First-principles data

HSE06 hybrid DFT run on CuMo2O7 (P2/c) finished: maximum absolute site-projected moment within Cu spheres = 0.79 Bohr magnetons